| Crystal | Space group | Method | Result |
|---|---|---|---|
| CrSb$_{3}$Y | Pbcm, No. 57 | r2SCAN | electrons per atom (filled shells, Sb 5p) 3.5; band centre from the Fermi level (filled shells, Sb 5p) -3.11 eV |
| Ga$_{3}$Pt$_{4}$TiY$_{2}$ | P-4m2, No. 115 | r2SCAN | electrons per atom (filled shells, Ga 4s) 1.2; band centre from the Fermi level (filled shells, Ga 4s) -7.26 eV; electrons per atom (filled shells, Ga 4p) 2.4; band centre from the Fermi level (filled shells, Ga 4p) -3.47 eV |
| B$_{4}$Co$_{19}$Si$_{8}$ | C2, No. 5 | r2SCAN | electrons per atom (filled shells, Co 3d) 7.9; band centre from the Fermi level (filled shells, Co 3d) -2.47 eV; electrons per atom (filled shells, Si 3p) 3.0; band centre from the Fermi level (filled shells, Si 3p) -4.90 eV; electrons per atom (filled shells, B 2p) 2.7; band centre from the Fermi level (filled shells, B 2p) -5.37 eV |
| C$_{7}$H$_{5}$NSSe | P2$_{1}$/c, No. 14 | r2SCAN+rVV10 | electrons per atom (filled shells, Se 4p) 4.3; band centre from the valence band top (filled shells, Se 4p) -1.29 eV; electrons per atom (filled shells, S 3p) 3.7; band centre from the valence band top (filled shells, S 3p) -4.28 eV |